DFT results

1. Zr3SSe5 in P3m1, (0001) biaxial strain, ε = -1%: HSE06+D3(BJ) calculated smallest valence-to-conduction band gap at the same k-point 1.539 eV, energy difference ΔE with respect to the unstrained lattice 2.279 meV per atom, average in-plane stress (tensile positive) -1.598 GPa